First-principles data

HSE06 gives MoNb2HfC4 in #12 (uniaxially strained by +0.75% along [001]) a N(E) within ~0.2 eV of E_F of 0.302 states/eV per atom.
r²SCAN predicts that cubic perovskite SrNbO3 in Pm-3m (+2% biaxial strain in the (001) plane, other dimensions held) has a N(E) within ~0.2 eV of E_F of 0.259 states/eV per atom, a strain energy E_s of 13.27 meV per atom and a mean in-plane normal stress in the tension-positive convention of 8.085 GPa.